| Crystal | Theory | Nearest surface Ni distance from adsorbate Al [angstrom] | Shortest Al-Al bond length at the adsorbate/surface interface [angstrom] | Nearest surface Ni distance from adsorbate H [angstrom] | Nearest surface Al distance from adsorbate H [angstrom] | r_max(Al–H), adsorbate-internal bonds [angstrom] |
|---|---|---|---|---|---|---|
| AlH3 adsorbed on Al/Ni-terminated NiAl(110) | rev-vdW-DF2 | 2.42 | 2.64 | 1.56 | 1.77 | 1.85 |